Calculated properties

1. rhombohedral Bi in R-3m, Nb substituting for Bi, 1 in 32: rev-vdW-DF2 density of states N(E) averaged over approximately EF ± 0.4 eV 0.459 states/eV per atom
2. La3Cu3Sb4 in I-43d, germanium dopant on an antimony site, 12.5% Ge doping: DFT-r2SCAN lattice parameter along the a axis 9.855 angstrom, doped-site bond distance d_avg, averaged over the 3 nearest neighbours 2.587 angstrom, atomic volume change ΔΩ/Ω0 -1.042 %
3. CuHf2Bi3 in P-4m2, mercury dopant on a copper site, substitution level 1/4: DFT-HSE06 density of states N(E) averaged over approximately EF ± 0.4 eV 0.429 states/eV per atom
4. Pb6SnS7 in R-3: RS-DDH+SOC calculated energy gap between occupied and unoccupied states 0.100 eV
5. Zr6IrTe2 in P31m, neutral Ir-on-Te antisite, 27-atom cell, from the pure elements: r²SCAN+rVV10 (remark: doubtful: it includes the strain energy of another functional's geometry) formation enthalpy 1.07 eV
6. Pt3Al in I4/mcm: DFT-r2SCAN lattice parameter along the a axis 5.471 angstrom, c 7.883 angstrom
7. SrGa2Al in Pnma: DFT-PBEsol density of states N(E) averaged over approximately EF ± 0.4 eV 0.330 states/eV per atom
8. ordered Ta0.5Nb1.5C in Pmn21: DFT-r2SCAN formation energy -0.66 eV per atom
9. URh2Ge2 in P4/nmm, (100) slab, 4.1 Å thick: DFT-PBEsol (remark: not the ground state) total magnetic moment per atom 0.33 μB/atom
10. Ti4CP2N in P-3m1, (11-20) slab, 6.3 Å thick: DFT-HSE06 (remark: doubtful: it includes the strain energy of another functional's geometry) surface energy per unit area 2.28 J m⁻²
11. K5F4Cl in R-3m, neutral vacant fluorine site (site 1 of 2), 40-atom supercell: DFT-r2SCAN total spin moment ms of the cell 1 μ_B, largest atomic spin magnetic moment 0.021 μ_B
12. Hf2TlC MAX phase: DFT-r2SCAN cell volume per atom 17.8 Å^3/atom
13. SnGeSi4 in I-4m2, neutral germanium antisite on the tin site, 30-atom supercell, referenced to the pure elements: PET-MAD-S 1.6 (machine-learned potential) formation enthalpy -0.41 eV
14. Zr2PdSi2 in Immm, neutral Pd-on-Si antisite, 35-atom cell: DFT-PBEsol density of states N(E) averaged over approximately EF ± 0.4 eV 0.606 states/eV per atom
15. ScZr4Co5 in P4/mmm, (110) slab, 8.9 Å thick: DFT-PBEsol total magnetic moment per atom 0.00 μB/atom
16. VGaO2, thin film exposing the (11-20) face, ~8 Å thick, indexed on the ordered crystal's axes: LDA+U WF 4.22 eV
17. Hf3Ti2N5 in I4/mmm, Pb substituting for Hf (site 2 of 2), 1 in 15: DFT-r2SCAN (remark: doubtful) substitutional energy 7.94 eV
18. Pd2Au8Ag, thin film exposing the (110) face, ~8 Å thick, indexed on the ordered crystal's axes, outermost Au replaced by Ni: vdW-DF-cx density of states N(E) averaged over approximately EF ± 0.2 eV 0.752 states/eV per atom, near-EF spin polarization -53.01 %, largest atomic spin magnetic moment 0.522 μ_B
19. Rb2TeBr4I2 in I4/m: DFT-r2SCAN compression modulus 11 GPa
20. SrAu2SiSe4 in I222: PET-OMAD-S (machine-learned potential) (remark: doubtful: it relaxed to a cell whose proportions differ from the given one's by over 8%; without LO-TO splitting) highest Γ-point phonon frequency 399 1/cm
21. Ca2PdAu in P4/mmm: DFT-PBEsol density of states N(E) averaged over approximately EF ± 0.4 eV 0.455 states/eV per atom
22. FeCo4Si3 in Cmmm: DFT (LDA) total magnetic moment per atom 0.06 μB/atom
23. MnCo3Se4 in P-43m, copper dopant on a manganese site, substitution level 1/4: AM05 density of states N(E) averaged over approximately EF ± 0.4 eV 0.946 states/eV per atom
24. Sr2MgTeO6 in C2/m: DFT-r2SCAN lattice parameter along the a axis 9.693 angstrom, lattice parameter b 5.596 angstrom, c 5.630 angstrom
25. MgPbF6 in R-3, (11-20) slab, 8.0 Å thick: DFT-r2SCAN ionisation energy 9.63 eV
26. ScPt6In in P4/mmm: DFT-r2SCAN cell volume per atom 16.0 Å^3/atom
27. AgSO4 in P-1, P substituting for S, 1 in 6: DFT-PBEsol substitutional energy -1.83 eV
28. Zr3Fe in P4/mmm, cobalt dopant on an iron site, substitution level 1/8: DFT-r2SCAN density of states N(E) averaged over approximately EF ± 0.4 eV 1.084 states/eV per atom, near-EF spin polarization -12.43 %, total spin moment ms of the cell 8.27 μ_B, largest atomic spin magnetic moment 1.732 μ_B
29. CuIn2 in Fm-3m: r²SCAN+D3(BJ)-ATM+SOC cell volume per atom 20.5 Å^3/atom
30. Ru2B3 in P63/mmc, Al substituting for B (6-fold site), 1 in 24: DFT-HSE06 density of states N(E) averaged over approximately EF ± 0.4 eV 0.163 states/eV per atom
31. Hf5CoZn4 in P4/mmm: SevenNet-l3i5 (machine-learned potential) (remark: doubtful: it relaxed to a cell whose proportions differ from the given one's by over 8%) compression modulus 125 GPa
32. Cs2AuAs in Cmcm, neutral vacant arsenic site, 32-atom supercell: DFT-r2SCAN (remark: doubtful: the moment doesn't fit the electron count, so bands are partly filled on this k-mesh) total spin moment ms of the cell 0.695 μ_B, largest atomic spin magnetic moment 0.032 μ_B